DFT results

crystal & symmetry & system & method & remark & result \\
\hline
InGa5Te3Se3 & - & neutral Se vacancy (site 1 of 3) in a sheet, 36-atom cell & r2SCAN meta-GGA & doubtful & valence band maximum below the vacuum level 5.27 eV \\
Ti$_{5}$Ge & Cmmm & (010) surface plane, 19.1 Å thick & WC & - & computed electronic band gap 0.00 eV \\
In4Ga4PSb7 & Pm & - & HSE06 hybrid DFT & - & computed widest band gap in the vicinity of the Fermi level 0.369 eV; computed energy gap between occupied and unoccupied states 0.369 eV \\
RbMnCl2Br & I4/mcm & neutral Br-on-Mn antisite, 40-atom cell & DFT (PBEsol) & - & net spin magnetization integrated over the cell 2 μB; largest local magnetic moment (spin contribution) 4.378 μB \\